PBE0-D3(BJ)/SMD//B3LYP-D4 with 12 explicit outer waters run on aqueous equilibrium [CeF5(H2O)2]⁻ + F⁻ ⇌ [CeF6]²⁻ + 2 H2O (remark: the same calculation in ωB97M-V/SMD missed its lab check; the method's mean absolute error on like measurements is 2.2 log units) finished: log10 of the binding constant at 25 °C = 0.0
ωB97M-V/SMD//B3LYP-D4 with 12 explicit outer waters run on reaction of [Fe(NO₃)₂(H₂O)₄]⁺ with NO₃⁻ in water yielding dissolved [Fe(NO₃)₃(H₂O)₂] plus 2 H₂O, ligand, in any protonation state: nitrate (remark: this method missed its lab check; the method's mean absolute error on like measurements is 1.8 log units) finished: log10 of the binding constant at 25 °C = 1.0, standard Gibbs energy of reaction at 25 °C = -5.6 kJ/mol
ωB97M-V/C-PCM//B3LYP-D4 with no outer waters run on [Zn(H₂O)₆]²⁺ + C₂H₃N₄⁻ = [Zn(C₂H₃N₄)(H₂O)₅]⁺ + H₂O (aqueous), ligand, in any protonation state: 3-amino-1,2,4-triazole (remark: the same calculation in ωB97M-V/SMD missed its lab check) finished: log10 of the binding constant at 25 °C = 12.0
r2SCAN-D4/SMD//B3LYP-D4 with no outer waters run on ligand exchange [Zn(H₂O)₆]²⁺ + C₃H₆NO₂⁻ ⇄ [Zn(C₃H₆NO₂)(H₂O)₄]⁺ + 2 H₂O in aqueous medium, ligand, in any protonation state: L-alaninate (remark: the same calculation in ωB97M-V/SMD missed its lab check; the method's mean absolute error on like measurements is 8.8 log units) finished: log10 of the binding constant at 25 °C = 12.8
r2SCAN-D4/SMD//B3LYP-D4 with no outer waters run on reaction of [Co(H₂O)₆]³⁺ with H₃SiO₄⁻ in water to give [Co(H₃SiO₄)(H₂O)₅]²⁺ and H₂O, ligand, in any protonation state: silicate (remark: the same calculation in ωB97M-V/SMD missed its lab check; the method's mean absolute error on like measurements is 8.8 log units) finished: log10 of the binding constant at 25 °C = 21.9
PBE0-D3(BJ)/SMD//B3LYP-D4 with no outer waters run on the aqueous equilibrium [Mg(H2O)6]²⁺ + C2H3O2⁻ ⇌ [Mg(C2H3O2)(H2O)5]⁺ + H2O, ligand, in any protonation state: acetate (remark: the same calculation in ωB97M-V/SMD missed its lab check; the method's mean absolute error on like measurements is 8.8 log units) finished: log10 of the binding constant at 25 °C = 6.6
r2SCAN-D4/SMD//B3LYP-D4 with 12 explicit outer waters run on reaction of [Ni(C₃H₄N₂)(H₂O)₅]²⁺ with C₃H₄N₂ in water to give [Ni(C₃H₄N₂)₂(H₂O)₄]²⁺ and H₂O, ligand, in any protonation state: pyrazole (remark: the same calculation in ωB97M-V/SMD missed its lab check; the method's mean absolute error on like measurements is 1.9 log units) finished: log10 of the binding constant at 25 °C = 2.4
ωB97M-V/SMD//B3LYP-D4 with 12 explicit outer waters plus a DLPNO-CCSD(T) correction found without them run on ligand exchange [Zn(H₂O)₆]²⁺ + HS⁻ ⇄ [Zn(HS)(H₂O)₄]⁺ + 2 H₂O in aqueous medium, ligand, in any protonation state: sulfide (remark: the same calculation in ωB97M-V/SMD missed its lab check; the method's mean absolute error on like measurements is 2.3 log units) finished: log10 of the binding constant at 25 °C = 8.1
r2SCAN-D4/SMD//B3LYP-D4 with no outer waters run on aqueous-phase conversion of [In(H₂O)₆]³⁺ to [In(C₅H₇NO₄)(H₂O)₃]⁺ by uptake of C₅H₇NO₄²⁻ and loss of 3 H₂O, ligand, in any protonation state: L-glutamate (remark: the same calculation in ωB97M-V/SMD missed its lab check; the method's mean absolute error on like measurements is 8.8 log units) finished: log10 of the binding constant at 25 °C = 29.0
ωB97M-V/C-PCM//B3LYP-D4 with no outer waters run on ligand exchange [Cu(H₂O)₆]²⁺ + C₂O₄²⁻ ⇄ [Cu(C₂O₄)(H₂O)₄]⁰ + 2 H₂O in aqueous medium, ligand, in any protonation state: oxalate (remark: the same calculation in ωB97M-V/SMD missed its lab check) finished: log10 of the binding constant at 25 °C = 25.7
DLPNO-CCSD(T)/CBS//B3LYP-D4 plus ωB97M-V/SMD solvation with no outer waters run on ligand exchange [In(H₂O)₆]³⁺ + I⁻ → [InI(H₂O)₅]²⁺ + H₂O in water (remark: the same calculation in ωB97M-V/SMD missed its lab check; the method's mean absolute error on like measurements is 9.5 log units) finished: log10 of the binding constant at 25 °C = 9.7
LC-ωPBE-D3(BJ)/SMD//B3LYP-D4 with no outer waters run on reaction of [Fe(H₂O)₆]²⁺ with C₆H₅N₃ in water to give [Fe(C₆H₅N₃)(H₂O)₅]²⁺ and H₂O, ligand, in any protonation state: benzotriazole (remark: the same calculation in ωB97M-V/SMD missed its lab check; the method's mean absolute error on like measurements is 8.8 log units) finished: log10 of the binding constant at 25 °C = 1.0
r2SCAN-D4/SMD//B3LYP-D4 with no outer waters run on aqueous complexation reaction [Fe(C₂H₃N₃)(H₂O)₅]3+ + C₂H₃N₃ = [Fe(C₂H₃N₃)₂(H₂O)₄]3+ + H₂O, ligand, in any protonation state: 1,2,4-triazole (remark: the same calculation in ωB97M-V/SMD missed its lab check; the method's mean absolute error on like measurements is 8.8 log units) finished: log10 of the binding constant at 25 °C = 1.2
ωB97M-V/C-PCM//B3LYP-D4 with no outer waters run on the aqueous equilibrium [Pb(H2O)6]²⁺ + C4H4O6²⁻ ⇌ [Pb(C4H4O6)(H2O)] + 5 H2O, ligand, in any protonation state: L-tartrate (remark: the same calculation in ωB97M-V/SMD missed its lab check) finished: log10 of the binding constant at 25 °C = 16.3
LC-ωPBE-D3(BJ)/SMD//B3LYP-D4 with no outer waters run on aqueous equilibrium [La(H2O)9]³⁺ + C2H4O7P2⁴⁻ ⇌ [La(C2H4O7P2)(H2O)5]⁻ + 4 H2O, ligand, in any protonation state: 1-hydroxyethane-1,1-diphosphonate (remark: the same calculation in ωB97M-V/SMD missed its lab check; the method's mean absolute error on like measurements is 8.8 log units) finished: log10 of the binding constant at 25 °C = 29.3
LC-ωPBE-D3(BJ)/SMD//B3LYP-D4 with no outer waters run on [CrCl₂(H₂O)₄]⁺ + Cl⁻ ⇌ [CrCl₃(H₂O)₃] + H₂O in water (remark: the same calculation in ωB97M-V/SMD missed its lab check; the method's mean absolute error on like measurements is 8.8 log units) finished: log10 of the binding constant at 25 °C = 8.6
r2SCAN-D4/SMD//B3LYP-D4 with no outer waters run on reaction of [Al(H₂O)₆]³⁺ with CH₃O₃S⁻ in water to give [Al(CH₃O₃S)(H₂O)₅]²⁺ and H₂O, ligand, in any protonation state: methanesulfonate (remark: the same calculation in ωB97M-V/SMD missed its lab check; the method's mean absolute error on like measurements is 8.8 log units) finished: log10 of the binding constant at 25 °C = 4.9
PBE0-D3(BJ)/SMD//B3LYP-D4 with no outer waters run on reaction of [Au(H₂O)₄]³⁺ with C₃H₃N₂⁻ in water to give [Au(C₃H₄N₂)(OH)(H₂O)₂]²⁺ and H₂O, ligand, in any protonation state: pyrazole (remark: the same calculation in ωB97M-V/SMD missed its lab check; the method's mean absolute error on like measurements is 8.8 log units) finished: log10 of the binding constant at 25 °C = 54.1
ωB97M-V/C-PCM//B3LYP-D4 with no outer waters run on aqueous complexation reaction [Fe(C₃H₄N₂)(H₂O)₅]3+ + C₃H₄N₂ = [Fe(C₃H₄N₂)₂(H₂O)₄]3+ + H₂O, ligand, in any protonation state: imidazole (remark: the same calculation in ωB97M-V/SMD missed its lab check) finished: log10 of the binding constant at 25 °C = 9.1
PBE0-D3(BJ)/SMD//B3LYP-D4 with no outer waters run on reaction of [Y(H₂O)₈]³⁺ with H₂PO₄⁻ in water to give [Y(H₂PO₄)(H₂O)₇]²⁺ and H₂O, ligand, in any protonation state: phosphate (remark: the same calculation in ωB97M-V/SMD missed its lab check; the method's mean absolute error on like measurements is 8.8 log units) finished: log10 of the binding constant at 25 °C = 6.2
PBE0-D3(BJ)/SMD//B3LYP-D4 with no outer waters run on complexation reaction [MoCl₄(H₂O)₂] + Cl⁻ ⇌ [MoCl₅(H₂O)]⁻ + H₂O in aqueous solution (remark: the same calculation in ωB97M-V/SMD missed its lab check; the method's mean absolute error on like measurements is 8.8 log units) finished: log10 of the binding constant at 25 °C = 8.2
PBE0-D3(BJ)/SMD//B3LYP-D4 with no outer waters run on ligand exchange [Ru(H₂O)₆]²⁺ + C₂H₄NO₂⁻ ⇄ [Ru(C₂H₄NO₂)(H₂O)₄]⁺ + 2 H₂O in aqueous medium, ligand, in any protonation state: glycinate (remark: the same calculation in ωB97M-V/SMD missed its lab check; the method's mean absolute error on like measurements is 8.8 log units) finished: log10 of the binding constant at 25 °C = 20.6
r2SCAN-D4/SMD//B3LYP-D4 with 12 explicit outer waters run on the aqueous equilibrium [Bi(H2O)8]³⁺ + C2H8N2 ⇌ [Bi(C2H8N2)(H2O)5]³⁺ + 3 H2O, ligand, in any protonation state: ethylenediamine (remark: the same calculation in ωB97M-V/SMD missed its lab check; the method's mean absolute error on like measurements is 1.9 log units; a structure keeps a stray imaginary mode) finished: log10 of the binding constant at 25 °C = 9.6
ωB97M-V/SMD//B3LYP-D4 with 12 explicit outer waters run on the aqueous equilibrium [Zn(H2O)6]²⁺ + C2H4O7P2⁴⁻ ⇌ [Zn(C2H4O7P2)(H2O)4]²⁻ + 2 H2O, ligand, in any protonation state: 1-hydroxyethane-1,1-diphosphonate (remark: this method missed its lab check; the method's mean absolute error on like measurements is 1.8 log units) finished: log10 of the binding constant at 25 °C = 16.5, standard Gibbs energy of reaction at 25 °C = -94.0 kJ/mol
ωB97M-V/SMD//B3LYP-D4 with 12 explicit outer waters run on ligand exchange [Ru(H₂O)₆]³⁺ + F⁻ → [RuF(H₂O)₅]²⁺ + H₂O in water (remark: this method missed its lab check; the method's mean absolute error on like measurements is 1.8 log units) finished: log10 of the binding constant at 25 °C = 2.9, standard Gibbs energy of reaction at 25 °C = -16.7 kJ/mol
PBE0-D3(BJ)/SMD//B3LYP-D4 with 12 explicit outer waters run on aqueous complexation reaction [Ga(NH₃)₅(H₂O)]3+ + NH₃ = [Ga(NH₃)₆]3+ + H₂O (remark: the same calculation in ωB97M-V/SMD missed its lab check; the method's mean absolute error on like measurements is 2.2 log units) finished: log10 of the binding constant at 25 °C = 2.2
ωB97M-V/C-PCM//B3LYP-D4 with no outer waters run on ligand exchange [Zn(H₂O)₆]²⁺ + C₄H₅NO₄²⁻ ⇄ [Zn(C₄H₅NO₄)(H₂O)₃]⁰ + 3 H₂O in aqueous medium, ligand, in any protonation state: iminodiacetate (remark: the same calculation in ωB97M-V/SMD missed its lab check) finished: log10 of the binding constant at 25 °C = 26.9
r2SCAN-D4/SMD//B3LYP-D4 with 12 explicit outer waters run on reaction of [Cu(H₂O)₄]⁺ with C₆H₄N₃⁻ in water yielding dissolved [Cu(C₆H₄N₃)(H₂O)] plus 3 H₂O, ligand, in any protonation state: benzotriazole (remark: the same calculation in ωB97M-V/SMD missed its lab check; the method's mean absolute error on like measurements is 1.9 log units) finished: log10 of the binding constant at 25 °C = 10.0
ωB97M-V/SMD//B3LYP-D4 with no outer waters run on binding of F⁻ to [YF₂(H₂O)₆]⁺ in water to give [YF₃(H₂O)₄] and 2 H₂O (remark: this method missed its lab check; the method's mean absolute error on like measurements is 8.1 log units) finished: log10 of the binding constant at 25 °C = 14.8, standard Gibbs energy of reaction at 25 °C = -84.3 kJ/mol
r2SCAN-D4/SMD//B3LYP-D4 with no outer waters run on [Co(H₂O)₆]²⁺ + C₂H₃O₂⁻ = [Co(C₂H₃O₂)(H₂O)₅]⁺ + H₂O (aqueous), ligand, in any protonation state: acetate (remark: the same calculation in ωB97M-V/SMD missed its lab check; the method's mean absolute error on like measurements is 8.8 log units) finished: log10 of the binding constant at 25 °C = 8.4
LC-ωPBE-D3(BJ)/SMD//B3LYP-D4 with no outer waters run on aqueous complexation reaction [Co(H₂O)₆]3+ + NH₃ = [Co(NH₃)(H₂O)₅]3+ + H₂O (remark: the same calculation in ωB97M-V/SMD missed its lab check; the method's mean absolute error on like measurements is 8.8 log units) finished: log10 of the binding constant at 25 °C = 13.6
r2SCAN-D4/SMD//B3LYP-D4 with no outer waters run on [ScF₂(H₂O)₄]⁺ + F⁻ ⇌ [ScF₃(H₂O)₃] + H₂O in water (remark: the same calculation in ωB97M-V/SMD missed its lab check; the method's mean absolute error on like measurements is 8.8 log units) finished: log10 of the binding constant at 25 °C = 20.3